{"compound": "3-atom Mg nanocluster on the (101) face of α-cristobalite SiO2 carrying 2.4 Me3SiO groups/nm² and 2.4 OH groups/nm²", "system": "non-reacted adsorption configuration", "method": "r2SCAN+rVV10", "remark": "this method missed its lab check; may include a change of the surface itself; an atom lies within the surface; the flat form isn't level", "energy of the heaped or upright form less the flat-lying form [eV]": -0.33}
{"compound": "an In vacancy near the interface of Al2O3 on In-terminated InP(001)", "system": "3.5 Å into the InP from interface 1, the upper cation-terminated (001) face of InP against Al2O3, at a site bonded to 4 P", "method": "hybrid DFT (HSE06)", "remark": "one site in one model; the defect moves or rebonds away from this site; this method missed its lab check", "isotropic P-31 hyperfine coupling of the atom with the most spin (charge state 0) [MHz]": 268.3}